First-principles data

GGA-PBEsol run on Ir4La8Ba (space group C2/m, #12), (110) slab, film thickness 8.2 Å finished: surface energy = 0.82 J/m²
r²SCAN run on RuCr3Mn4 (space group Pmmm, #47) (remark: doubtful) finished: volume = 13.9 Å³ per atom
GGA-PBEsol run on V3W5 (space group P4/mmm), (110) surface, 6.5 Å film finished: density of states within about 0.2 eV of the Fermi level = 1.139 states/eV per atom
r²SCAN run on TlBr (thallium monobromide) (space group P6_3/mmc, #194), Hg substitutional on Tl, 1 in every 18 substituted finished: net spin moment of the cell = 1 μB, largest spin moment on one atom = 0.444 μB
DFT-LDA run on BiMnCa2O6 (space group C2/m, #12), (010) slab, film thickness 8.3 Å (remark: not the ground state) finished: theoretical band gap = 0.00 eV
r²SCAN run on PbS (space group P63/mmc), Sn substituting for Pb, 1 in 18 finished: lattice constant a = 4.116 Å, lattice constant c = 7.331 Å, mean distance from the doped site to its 6 nearest neighbours = 2.951 Å, change in volume per atom = -0.371 %
EAM (force field) run on TiZr7Ni8 (space group I4/mmm, #139) (remark: doubtful) finished: energy of mixing from NiTi and NiZr in the I4/mmm structure = -17.03 meV/atom
DFT-LDA run on Mg2NiCu3 (space group R-3m), neutral Cu vacancy, 24-atom cell finished: density of states within about 0.4 eV of the Fermi level = 0.416 states/eV per atom
r²SCAN run on In3As2Sb (space group P6_3mc, #186), Sn substitutional on As (site 1 of 2), 1 in every 12 substituted finished: lattice constant a = 4.418 Å, lattice constant c = 22.04 Å, mean distance from the doped site to its 4 nearest neighbours = 2.770 Å, change in volume per atom = 1.090 %
r²SCAN run on TiMnSb (space group Pnma), (001) surface, 11.7 Å film (remark: doubtful) finished: density of states within about 0.2 eV of the Fermi level = 0.524 states/eV per atom, spin polarisation near the Fermi level = -70.78 %, largest spin moment on one atom = 4.331 μB
optPBE-vdW run on NiK2Cs2O4 (space group Cm, #8) (remark: doubtful: it includes the strain energy of another functional's geometry) finished: energy of mixing from Cs4NiO4 and K4NiO4 in the C2/m structure = 30.57 meV/atom
r²SCAN run on B3 magnesium selenide, Ca substitutional on Mg, 1 in every 27 substituted finished: substitution energy = -0.84 eV
GGA-PBEsol run on Mg2Ni3In3 (space group P63/mcm), Cd substituting for In, 1 in 12 finished: substitution energy = 0.48 eV
r²SCAN+D3(BJ)-ATM+SOC run on Zn4CdSe2Te3 (space group Cm, #8), (010) slab, film thickness 6.3 Å (remark: doubtful: it includes the strain energy of another functional's geometry) finished: surface energy = 0.45 J/m²
GGA-PBEsol run on ScCoSn4 (space group Fmmm), neutral Sn vacancy (site 1 of 2), 24-atom cell finished: density of states within about 0.4 eV of the Fermi level = 0.608 states/eV per atom
MACE-MPA-0 (machine-learned potential) run on Bi4Ag4PbCa3 (space group Cm, #8) finished: transverse speed of sound in a polycrystal = 1.291 km/s, elastic Debye temperature = 142.9 K
GGA-PBEsol run on Cu2MnSiSe4 (space group I-42m) finished: largest spin moment on one atom = 4.167 μB
HSE run on Ca4PBr5 (space group C2/m, #12), (010) slab, film thickness 6.2 Å finished: surface energy = 0.57 J/m²
PET-MAD-S 1.6 (machine-learned potential) run on GaAl3In4Zr8 (space group I4/mmm, #139) finished: volume = 20.5 Å³ per atom
MACE-MPA-0 (machine-learned potential) run on Hg2Zn2S3Te (space group P3m1) finished: formation energy = -0.36 eV per atom
MS-B86bl run on 1T'-TaTe2 (space group C2/m), La substituting for Ta (site 2 of 2), 5.56% La (remark: doubtful: the cells may differ in a second way, such as a distortion that only some of them made, so their differences needn't come from the stated change) finished: density of states within about 0.4 eV of the Fermi level = 0.417 states/eV per atom
HSE run on Nb2Te (space group C2/m), (001) surface, 9.5 Å film finished: theoretical band gap = 0.00 eV
GGA-PBEsol run on MgCdZr6 (space group Cmmm) finished: bulk modulus = 94 GPa
r²SCAN run on AgPd7 (space group Fm-3m, #225), neutral Ag-on-Pd antisite (next to 2 Ag and 10 Pd), cell size N_atoms = 32 finished: density of states within about 0.4 eV of the Fermi level = 1.267 states/eV per atom